Calculations on VMnGa (I4mm, #107) (+1.5% [001] uniaxial strain, lateral dimensions fixed) with MN15-L yield an electronic density of states near the Fermi level (within about 0.2 eV) of 0.934 states/eV per atom and a mean magnitude of the group velocity on the Fermi surface of 2.463 10⁵ m/s. Calculations on Si7C (Amm2) (-2% biaxial strain in the (010) plane) with LDA yield an electronic density of states near the Fermi level (within about 0.2 eV) of 0.136 states/eV per atom.